{"formula": "tetragonal Ag2MgGeS4", "sg": "I-4", "xc": "GGA-PBEsol", "calculated direct band gap [eV]": 1.092}
{"formula": "rhombohedral calcium aluminum hafnium oxide CaAl2HfO6", "sg": "R32", "xc": "GGA-PBE", "calculated direct band gap [eV]": 3.809}
{"formula": "cubic rubidium potassium titanium chloride RbKTiCl6", "sg": "F-43m", "xc": "GW (G₀W₀@PBEsol)", "calculated direct band gap [eV]": 4.713}
{"formula": "CuAu-ordered GaAs0.5P0.5", "case": "biaxially strained by +3% in the (001) plane", "xc": "GW (G₀W₀@PBE)", "calculated direct band gap [eV]": 0.804, "measured": "GaAs0.5P0.5 (alloy, F-43m): smallest direct gap = 2.04 eV (polycrystal, 1e+17 carriers per cm³, 300 K, electroreflectance)"}